PBEsol run on a 2-atom Nb cluster on Al(111), lowest form found, unreacted with the surface (remark: the same calculation in r2SCAN+rVV10 missed its lab check; the program warned about an electronic state) finished: binding energy per atom against free atoms (positive if bound) = 5.73 eV